| compound | system | functional | remark | mean energy of the third-lowest majority-spin Ce f level in the conduction band (above the valence band edge) [eV] | bottom of the third-lowest majority-spin Ce f level in the conduction band (above the valence band edge) [eV] | top of the third-lowest majority-spin Ce f level in the conduction band (above the valence band edge) [eV] | filling of the third-lowest majority-spin Ce f level in the conduction band [%] | share on Ce of the third-lowest majority-spin Ce f level in the conduction band [%] |
|---|---|---|---|---|---|---|---|---|
| InGaZnO4 (R3m) with Ce on 6.25% of the Ga sites (7.7×10²⁰ cm⁻³) | crystal with Ga and Zn in separate layers, periodic array of neutral dopants, at the undoped r2SCAN lattice, no spin-orbit coupling | DFT (r2SCAN) | not checked against measurements; its carriers are neither clearly free nor bound | 4.24 | 4.24 | 4.25 | 0.0 | 97 |